- C12H10BiBr3N2 (P-1): r2SCAN+rVV10 second-order elastic constant C<sub>45</sub> -1.2 GPa, second-order elastic constant C<sub>46</sub> 1.3 GPa, second-order elastic constant C<sub>56</sub> -0.1 GPa
- SrCa<sub>2</sub>ZnF<sub>8</sub> (P2/m, no. 10): DFT (r2SCAN) (remark: elastically unstable) second-order elastic constant C<sub>46</sub> 10.9 GPa
- Rb2BiMoO4(PO4) (Ibca): DFT (r2SCAN) second-order elastic constant C<sub>11</sub> 109 GPa, second-order elastic constant C<sub>12</sub> 38.1 GPa, second-order elastic constant C<sub>13</sub> 22.6 GPa, second-order elastic constant C<sub>22</sub> 112 GPa, second-order elastic constant C<sub>23</sub> 21.8 GPa, second-order elastic constant C<sub>33</sub> 79.5 GPa
- C<sub>11</sub>H<sub>10</sub>Cu<sub>2</sub>I<sub>2</sub>N<sub>2</sub>S (P-1, no. 2): r2SCAN+rVV10 second-order elastic constant C<sub>45</sub> 1.1 GPa, second-order elastic constant C<sub>46</sub> -1.2 GPa, second-order elastic constant C<sub>56</sub> 1.6 GPa
- ScTiGa (P4/nmm): DFT (r2SCAN) second-order elastic constant C<sub>11</sub> 121 GPa, second-order elastic constant C<sub>12</sub> 98.9 GPa, second-order elastic constant C<sub>13</sub> 46.9 GPa, second-order elastic constant C<sub>33</sub> 189 GPa, second-order elastic constant C<sub>44</sub> 57.5 GPa, second-order elastic constant C<sub>66</sub> 94.4 GPa
- In(TeO<sub>3</sub>)Cl (P2<sub>1</sub>/c, no. 14): r2SCAN+rVV10 second-order elastic constant C<sub>11</sub> 59.3 GPa, second-order elastic constant C<sub>12</sub> 6.4 GPa, second-order elastic constant C<sub>13</sub> 28.4 GPa, second-order elastic constant C<sub>22</sub> 144 GPa, second-order elastic constant C<sub>23</sub> 22.8 GPa, second-order elastic constant C<sub>33</sub> 141 GPa
- Fe<sub>3</sub>Al<sub>2</sub>Si<sub>3</sub>O<sub>12</sub> (Cc, no. 9): r2SCAN+U second-order elastic constant C<sub>44</sub> 95.0 GPa, second-order elastic constant C<sub>55</sub> 98.7 GPa, second-order elastic constant C<sub>66</sub> 95.0 GPa, second-order elastic constant C<sub>15</sub> -0.4 GPa, second-order elastic constant C<sub>25</sub> 0.0 GPa, second-order elastic constant C<sub>35</sub> -0.3 GPa
- Zr<sub>2</sub>Pd<sub>4</sub>Pt (C2/m, no. 12): DFT (r2SCAN) second-order elastic constant C<sub>44</sub> 92.2 GPa, second-order elastic constant C<sub>55</sub> 59.3 GPa, second-order elastic constant C<sub>66</sub> 94.4 GPa, second-order elastic constant C<sub>15</sub> -20.5 GPa, second-order elastic constant C<sub>25</sub> -0.7 GPa, second-order elastic constant C<sub>35</sub> 8.3 GPa